formula & symmetry & system & functional & remark & result \\
\hline
ordered Mg0.2Zn0.8S0.8Te0.2 & R3m, #160 & - & OFR2 & - & hole conductivity effective mass (directional harmonic mean) 0.322 mₑ \\
YScTe3 & P2_1/m, #11 & - & optPBE-vdW & - & hole conductivity effective mass (directional harmonic mean) 0.382 mₑ \\
Fr2NaInF6 & Fm-3m, #225 & - & DFT (r2SCAN) & doubtful & hole conductivity effective mass (directional harmonic mean) 2.212 mₑ \\
ordered SnGeSe1.75S1.25 & P1, #1 & - & DFT (r2SCAN) & - & hole conductivity effective mass (directional harmonic mean) 0.607 mₑ \\
CdI2-type SiS2 & P-3m1 & - & r2SCAN+D3(BJ) & doubtful: two programs disagree under rVV10 & hole conductivity effective mass (directional harmonic mean) 0.505 mₑ \\
titanium orthosilicate (TiSiO4) & P6_3mc, #186 & - & r2SCAN+rVV10 & doubtful & hole conductivity effective mass (directional harmonic mean) 1.867 mₑ \\
Hf3S5Te & P31m & sheet, 2 layers & mBEEF & - & hole conductivity effective mass (directional harmonic mean) 0.286 mₑ \\
CoSeBr & C2/m, #12 & two-dimensional structure, 2 monolayers & rVV10 & - & hole conductivity effective mass (directional harmonic mean) 1.813 mₑ \\
HgIn2PbCl4 & C2/m, #12 & - & DFT (r2SCAN) & - & hole conductivity effective mass (directional harmonic mean) 0.658 mₑ \\
SnZnS2 & Cm, #8 & - & rev-vdW-DF2 & - & hole conductivity effective mass (directional harmonic mean) 0.474 mₑ \\
3R-Lu2CCl2 & - & two-dimensional structure, 1L & DFT (LDA) & - & hole conductivity effective mass (directional harmonic mean) 0.700 mₑ \\
Sr5PbTe6 & P-31m, #162 & - & hybrid DFT (HSE06) & doubtful & hole conductivity effective mass (directional harmonic mean) 0.624 mₑ \\
PbCl2F & I4/mmm, #139 & - & DFT (PBEsol) & - & hole conductivity effective mass (directional harmonic mean) 0.521 mₑ; maximum zone-centre phonon frequency ω_max of the modelled cell 397.7 cm⁻¹ \\
Ge3As2P & C2/m, #12 & - & r2SCAN+rVV10 & - & hole conductivity effective mass (directional harmonic mean) 0.312 mₑ \\
TlCuBiCl6 & C2, #5 & - & DFT (LDA) & doubtful: the gap is so narrow that the bands may be inverted & hole conductivity effective mass (directional harmonic mean) 1.750 mₑ \\
Ti3NiPt3Bi4 & Cm, #8 & - & DFT (PBEsol) & doubtful: the gap is so narrow that the bands may be inverted & hole conductivity effective mass (directional harmonic mean) 0.611 mₑ \\
AuAlS2 & P2/c & - & DFT (r2SCAN) & - & hole conductivity effective mass (directional harmonic mean) 0.379 mₑ \\
K3H2F & Immm, #71 & - & r2SCAN+rVV10 & - & hole conductivity effective mass (directional harmonic mean) 1.723 mₑ \\
SrCaMgP2 & Cmc2_1, #36 & - & r2SCAN+D3(BJ) & - & hole conductivity effective mass (directional harmonic mean) 0.475 mₑ \\
CdGa2HfO6 & P-3m1, #164 & - & DFT (r2SCAN) & doubtful & hole conductivity effective mass (directional harmonic mean) 2.066 mₑ \\
NbTeI3 & P2/c & - & DFT (LDA) & - & hole conductivity effective mass (directional harmonic mean) 1.214 mₑ \\
In2S2Se & R-3m & - & DFT (LDA) & - & hole conductivity effective mass (directional harmonic mean) 0.845 mₑ \\
ordered SnS1.5Se0.5 & P-1, #2 & - & rVV10 & doubtful: differences from other cells or methods may come from unequal k-meshes, smearings or other settings & hole conductivity effective mass (directional harmonic mean) 2.556 mₑ \\
ordered In0.5Ga0.5Al2NP2 & Cm, #8 & - & TPSS & - & hole conductivity effective mass (directional harmonic mean) 0.553 mₑ \\